freestanding Hf₀.₅Zr₀.₅O₂ membrane with (101) faces and 8 cation layers, derived from the polar oIII polymorph (Pca2_1), polar c axis, alternating Hf/Zr planes, 2 × (O → 2 F) per 37 Å² surface cell on each side / r²SCAN on r²SCAN+rVV10 geometries (remark: not checked against measurements; it may have no barrier to the lower form; only metastable) / ΔE_vac (P+ surface minus P− surface): -1.82 eV
a free-standing (111) film of 5 cation layers cut from polar orthorhombic (Pca21) ZrO2, polar axis c, with 6 H2O taken up on each face per 46 Å² cell / r²SCAN on r²SCAN+rVV10 geometries (remark: not checked against measurements; some molecules are loosely bound and turn easily; sensitive to the arrangement of H) / ΔE_vac (P+ surface minus P− surface): -2.75 eV
freestanding HfO₂ membrane with (001) faces and 6 cation layers, derived from the polar oIII polymorph (Pca2_1), 1×2 slab, polar c axis, OH⁻ and H⁺ adsorbed on the positive and negative faces respectively, 3 of each per 52 Å² cell / PBEsol on r²SCAN+rVV10 geometries (remark: not checked against measurements; sensitive to the arrangement of H) / ΔE_vac (P+ surface minus P− surface): 0.69 eV